InGaZnO4 (amorphous, quench rate = 270 K/ps), Ga atom (bonded to 4 O at 1.84 to 1.87 Å), quenched, defect-free, sample ID 7 by HSE06 on r2SCAN geometries (remark: such values missed their lab check; a learned potential made the glass) -> ⁷¹Ga C_Q 20.7 MHz